Simulation summary

Calculations on MgAu2Al (P63/mmc) with DFT-PBEsol yield a cell volume per atom of 17.7 Å^3/atom.
Calculations on Zr₄InSiN₂ (P-6m2, hexagonal) with vdW-DF3-opt2 yield a cell volume per atom of 16.4 Å^3/atom.
With DFT-PBEsol, we obtain for CaCdSn₂O₆ (Imm2, orthorhombic) a conduction-band effective mass of 0.24 m_e.
Calculations on Cs₃Ag₂AuCl₆ (C2/m, monoclinic) with BEEF-vdW (remark: doubtful) yield a hole effective mass m_h* harmonically averaged over directions of 4.393 m_e.
With r²SCAN0, we obtain for SrCa₄CdSe₆ (C2/m, monoclinic) ((010) biaxial strain, ε_∥ = -3.6%, ε_⊥ = 0) a calculated bandgap energy of 3.92 eV.
With DFT-PBEsol, we obtain for Ti₂Mn₃Fe (R-3m, rhombohedral) a bulk modulus B_0 of 218 GPa.
With WC, we obtain for Na₂Pt₂P₂SO₇ (Cm, monoclinic) (remark: doubtful) a conduction-band effective mass of 1.06 m_e.
Calculations on MnRh₂Al₃ (P4/mmm, tetragonal) (constrained to the MnCo₂Al₃ lattice) with PBEsol+DMFT yield a long-time d-shell moment in the paramagnet (maximum over sites) of 1.445 Bohr magnetons, a maximum short-time (τ = 0) d-shell moment of 2.243 Bohr magnetons and a QP mass enhancement of 2.742.
Calculations on YSc2InN4 (Pmmm) with DFT (LDA) yield a calculated minimum direct band gap of 0.619 eV.
With SevenNet-0 (machine-learned potential), we obtain for Ba₂SrCa₃Mg₆ (C2/m, monoclinic) a shear sound speed (polycrystalline) of 1.862 km/s and a θ_D from the mean sound velocity of 188.4 K.
With optB88-vdW, we obtain for SrAg₂Te₂ (P-3m1, trigonal) a hole effective mass m_h* harmonically averaged over directions of 0.219 m_e.
With DFT-r2SCAN, we obtain for ordered Ga₀.₇₅Al₀.₂₅P₀.₂₅As₀.₇₅ (Pmm2, orthorhombic) (+0.5% equibiaxial strain in (001)) a minimum optical phonon frequency ω_min at the Γ point (imaginary modes negative) of 77.84 cm-1, an average ε_∞ of 10.15 and an orientationally averaged refractive index in the long-wavelength limit of 3.186.
Calculations on NaIn2GaI4 (P2/m) (+0.75% uniaxial strain along [001]) with DFT-PBEsol (remark: doubtful) yield an average ε_∞ of 7.240 and an orientationally averaged refractive index in the long-wavelength limit of 2.691.
Calculations on NiYScSiO₆ (R3, rhombohedral) with DFT-PBEsol yield a net magnetic moment μ of 0.20 μB/atom.
With HISS, we obtain for Sn₈Si₇C (R3m, rhombohedral) a calculated bandgap energy of 0.00 eV.
Calculations on Cs₂BaCd₂O₄ (C2/m, monoclinic) with DFT-HSE06 yield an enthalpy of formation of -1.41 eV atom⁻¹.
With MACE-MPA-0 (machine-learned potential), we obtain for CsLuCdBr₆ (P312, trigonal) a bulk modulus B_0 of 11 GPa.
With PET-MAD-S 1.6 (machine-learned potential), we obtain for Be3Zn5S7Se (P3m1) an elastic stiffness constant C44 of 35.74 GPa, a VRH Poisson's ratio of 0.281, a longitudinal sound speed in the polycrystalline material of 5.937 km/s, a shear sound speed (polycrystalline) of 3.278 km/s and a θ_D from the mean sound velocity of 414.8 K.
With r²SCAN-L, we obtain for LuRh₂PtB (P4/mmm, tetragonal) a calculated bandgap energy of 0.00 eV.
Calculations on W₂SnS₃Se₃ (Cm, monoclinic) (-0.8% equibiaxial strain in (001)) with HSE06+D3(BJ) yield a calculated bandgap energy of 0.95 eV.
With WC, we obtain for MnPtNi₂ (C2/m, monoclinic) an average DOS within approximately ±0.4 eV of the Fermi level of 1.076 states/eV per atom, a spin polarization near the Fermi level of 14.79 % and a maximum site-projected spin moment of 3.352 Bohr magnetons.
Calculations on Cs₂RbCl₃ (P-3m1, trigonal) with DFT-HSE06 yield a calculated bandgap energy of 6.15 eV.
With Stillinger-Weber (force field), we obtain for Hg₇S₂Se₃Te₂ (R3m, rhombohedral) an elastic stiffness constant C44 of 16.47 GPa, a VRH Poisson's ratio of 0.349, a longitudinal sound speed in the polycrystalline material of 3.009 km/s, a shear sound speed (polycrystalline) of 1.449 km/s and a θ_D from the mean sound velocity of 158.5 K.
With DFT-r2SCAN, we obtain for TiPdTe₄ (P-3m1, trigonal) (constrained to the PtPdTe₄ lattice) (remark: doubtful) a direction-averaged ω_p of 2.526 eV, an ab-plane unscreened plasma frequency of 2.785 eV and a Drude ħω_p (c-axis component) of 1.905 eV.
With HSE12+SOC, we obtain for La₂YGa (P4/mmm, tetragonal) an average Fermi velocity of 3.981 10⁵ m/s.
With DFT-PBEsol, we obtain for In2GaAl2N5 (Cm) a conduction-band effective mass of 0.16 m_e.
Calculations on ordered YSc₀.₅In₀.₅N₂ (P4/mmm, tetragonal) ((001) biaxial strain, ε_∥ = -1.5%, ε_⊥ = 0) with DFT-r2SCAN yield an average nearest-neighbor distance ⟨d_NN⟩ of 2.348 Å, a min. Y–1NN distance of 2.348 Å and a distance from Y to its farthest first-shell neighbor of 2.373 Å.
Calculations on Zn₄Ag₄Ge (I4/mmm, tetragonal) with DFT-r2SCAN yield a ρ of 8.832 g/cm^3, an average nearest-neighbor distance ⟨d_NN⟩ of 2.757 Å, a cell parameter a of 8.496 Å, a cell parameter along the c axis of 3.989 Å and an average Zn-site bond length (12 nearest neighbors) of 2.810 Å.
Calculations on MoPtAl2 (P4/mmm) (-1% biaxial strain in the (001) plane) with DFT-PBEsol yield an average DOS within approximately ±0.2 eV of the Fermi level of 0.695 states/eV per atom, an average Fermi velocity of 3.434 10⁵ m/s, a strain-induced change in total energy of 1.081 meV/atom and a mean in-plane stress (negative in compression) of -1.049 GPa.
Calculations on ordered AlP₀.₂₅As₀.₇₅ (R3m, rhombohedral) (+1% equibiaxial strain in (0001)) with DFT-HSE06 yield a calculated bandgap energy of 2.09 eV.
With DFT-HSE06, we obtain for C11b Zr₂Pd (applied [110]–[001] shear of +3%) a calculated bandgap energy of 0.00 eV.
With DFT-r2SCAN, we obtain for Mn₂CuMoO₆ (R3, rhombohedral) (remark: doubtful) a minimum optical phonon frequency ω_min at the Γ point (imaginary modes negative) of -73.41 cm-1.